Simulation summary

HSE06 predicts that Pt$_6$Te$_3$Se (R3) (remark: without LO-TO splitting) has a highest optical phonon frequency at Γ of 191 cm^-1.
r2SCAN predicts that NiAs-type MgSe (remark: without LO-TO splitting) has a highest optical phonon frequency at Γ of 374 cm^-1.
PBEsol predicts that AlB$_4$P$_3$As$_2$ (R3m) (at 6 GPa) (remark: without LO-TO splitting) has a highest optical phonon frequency at Γ of 790 cm^-1.
PBEsol predicts that BaSrScNbO$_6$ (Cm) (-0.5% biaxial strain in the (001) plane) (remark: without LO-TO splitting) has a highest optical phonon frequency at Γ of 804 cm^-1.
PET-OMAD-S (machine-learned potential) gives Cs$_2$Mg$_2$Si$_2$O$_7$ (P$\bar{3}$1m) (remark: without LO-TO splitting) a highest optical phonon frequency at Γ of 844 cm^-1.
r2SCAN gives Ag2CdSiSeTe3 (Cm) (-3.6% biaxial strain in the (100) plane) (remark: without LO-TO splitting) a highest optical phonon frequency at Γ of 395 cm^-1.
PBEsol gives ScFe (Pm$\bar{3}$m) (remark: without LO-TO splitting) a highest optical phonon frequency at Γ of 243 cm^-1.
SevenNet-0 (machine-learned potential) predicts that RuHfK₂O₆ (Fm3̄m) (remark: without LO-TO splitting) has a highest optical phonon frequency at Γ of 807 cm^-1.
PBEsol gives WAu$_3$ (Pmmm) (remark: without LO-TO splitting) a highest optical phonon frequency at Γ of 166 cm^-1.
LDA gives Sr$_2$AgAuO$_4$ (C2/m) (remark: without LO-TO splitting) a highest optical phonon frequency at Γ of 564 cm^-1.
PBEsol gives MoN$_2$ (P6$_3$/mmc) (at 5 GPa) (remark: without LO-TO splitting) a highest optical phonon frequency at Γ of 1165 cm^-1.
PBEsol gives CaRhAl$_4$Si$_2$ (P4/mmm) (remark: without LO-TO splitting) a highest optical phonon frequency at Γ of 453 cm^-1.
r2SCAN predicts that Na$_2$MgSnSe$_4$ (I$\bar{4}$) (at 1.5 GPa) (remark: without LO-TO splitting) has a highest optical phonon frequency at Γ of 321 cm^-1.
HSE06 predicts that Sc$_3$S$_2$ (R$\bar{3}$m) (remark: without LO-TO splitting) has a highest optical phonon frequency at Γ of 339 cm^-1.
PBEsol gives Ti$_2$NiAl$_8$ (P4/mmm) (remark: without LO-TO splitting) a highest optical phonon frequency at Γ of 373 cm^-1.
PBEsol gives InGa$_2$AlSb$_2$As$_2$ (Cm) (-3% uniaxial strain along [001], other dimensions held) (remark: without LO-TO splitting) a highest optical phonon frequency at Γ of 353 cm^-1.